Simulation summary

| crystal | symmetry | case | method | remark | result |
|---|---|---|---|---|---|
| diamond cubic Si | Fd$\bar{3}$m | substitutional In neighboring substitutional Au (In$_\text{Si}$–Au$_\text{Si}$), charge -2, atom: Au with 3 Si at 2.35 Å and 1 In at 2.71 Å, part of the defect | r²SCAN ΔSCF | such values missed their lab check, which had only other elements; the reference defect: the ground state's spin is unsure; one k-point can split like atoms by about 0.3 eV; the frozen core may make Au's shifts too large | initial-state component of the Au 4f XPS chemical shift, referenced to gold substituting for silicon in the -1 charge state -0.78 eV |
| beta-Ga$_2$O$_3$ | C2/m | Au on the Ga site (Au$_\text{Ga}$), charge 0, on the Ga site with 6 O at 1.94 to 2.07 Å, atom: Au with 6 O at 2.00 to 2.49 Å, part of the defect | r²SCAN ΔSCF | such values missed their lab check, which had only other elements; the frozen core may make Au's shifts too large | initial-state component of the Au 4f XPS chemical shift, referenced to gold substituting for gallium in the -2 charge state 3.22 eV |